{"compound": "ordered Ge0.625Sn0.375", "space_group": "P3m1, trigonal", "system": "-1% equibiaxial strain in (11-20)", "method": "DFT (PBE)", "density of states within about 0.2 eV of the Fermi level [states/eV per atom]": 0.067, "energy relative to the unstrained cell [meV/atom]": 2.058, "mean in-plane stress, positive in tension [GPa]": -1.079}
{"compound": "Ge2Sb2S5", "space_group": "Cm, monoclinic", "method": "HSE03", "theoretical band gap [eV]": 0.32}